First-principles data

Calculations on aqueous [GaCl2(OH)(H2O)2] (trigonal bipyramidal, singlet) with B3LYP-D4/C-PCM with 12 explicit outer waters yield an average gallium–chlorine bond length of 2.245 Å, a mean gallium–oxygen distance for coordinated OH⁻ of 1.865 Å, an average Ga–OH₂ bond length of 2.080 Å, a number of hydrogen bonds accepted from the solute by outer-shell water molecules of 5 and a number of H-bonds accepted from outer-shell waters of 3.